First-principles data

Task: estimate the rev-vdW-DF2 result for MgCaP$_{2}$Te$_{6}$ in R3.
Answer: m$_{e}$* 0.80 mₑ

Q: What does hybrid DFT (HSE06) give for Sb replacing P in MgSr$_{3}$P in Pm$\bar{3}$m (1 of 8 replaced)?
A: The N(E) within ~0.4 eV of E$_{F}$ is 0.699 states/eV per atom.

Q: What does DFT-PBEsol give for La8AgSn2 in C2/m?
A: The θ$_{D}$ from elastic constants is 133.0 K.

Task: estimate the MACE-MPA-0 (machine-learned potential) result for ordered In$_{0.5}$Al$_{0.5}$As$_{0.25}$Sb$_{0.75}$ in P3m1.
Answer: lowest zone-center optical phonon frequency (negative if imaginary) 33.02 cm⁻¹

Q: What does DFT (r2SCAN) give for ordered In$_{0.6}$Al$_{0.4}$P$_{0.8}$As$_{0.2}$ in Imm2?
A: The harmonic average of the effective mass of holes over crystal directions is 0.255 mₑ.

Task: estimate the PET-OMat-S (machine-learned potential) result for SnPbSi8Ge8C2 in P1.
Answer: ΔH$_{f}$ 0.24 eV atom⁻¹

Q: What does PBEsol+DMFT give for a (110) slab of GaRuMnTa in F$\bar{4}$3m (4.3-Å-thick slab)?
A: The max. long-lived d moment (PM state) is 2.494 μ_B and the maximum equal-time d-shell moment is 2.943 μ_B.

Task: estimate the rev-vdW-DF2 result for Nb3Ir in Pm-3n.
Answer: N(E) within ~0.4 eV of E$_{F}$ 0.784 states/eV per atom

Task: estimate the DFT (r2SCAN) result for Ag substituting for Au (next to 9 Au and 3 Cu) in Au5Cu in P-62m (1 in 30).
Answer: ΔE$_{sub}$ -0.09 eV

Q: What does r²SCAN+rVV10 give for FeNaO$_{6}$I in P312?
A: The ΔH$_{f}$ is -1.09 eV atom⁻¹.

Task: estimate the DFT (r2SCAN) result for In substituting for Zn (7-fold site) in La2Zn6Ge3 in P-62m (1 in 18).
Answer: ΔE$_{sub}$ 0.58 eV

Q: What does mBEEF give for AuK$_{2}$IBr$_{4}$ in C2/m (remark: doubtful)?
A: The harmonic average of the effective mass of holes over crystal directions is 0.286 mₑ.

Q: What does BEEF-vdW give for Al$_{3}$Pd in Pnma?
A: The calculated energy band gap is 0.00 eV.

Task: estimate the HLE17 result for a neutral Co interstitial in CoAl5 in I4/mcm (24-atom cell).
Answer: N(E) within ~0.4 eV of E$_{F}$ 0.346 states/eV per atom

Task: estimate the DFT (r2SCAN) result for a (100) slab of Sn$_{3}$Y$_{5}$ in I4/mcm (11.9-Å-thick slab).
Answer: average distance from each atom to its closest neighbor 3.111 Å, separation of the film's two opposite outermost atomic planes 10.92 Å and shortest interatomic distance 2.978 Å

Q: What does HISS give for a (110) slab of CuZr$_{2}$Hf in P4/mmm (8.9-Å-thick slab)?
A: The N(E) within ~0.2 eV of E$_{F}$ is 0.952 states/eV per atom.